[r²SCAN] cubic Dy2O3 [#206], substitutional cobalt impurity at the dysprosium site, at the 8a Wyckoff position with 6 O nearest neighbours, average distance 2.28 Å: Co–O nearest-neighbour bond length for charge -1 = 2.18 Å, distance of the Co atom from the lattice site, charge -1 = 0.10 Å, Co–O nearest-neighbour bond length for charge -2 = 1.95 Å, distance of the Co atom from the lattice site, charge -2 = 0.94 Å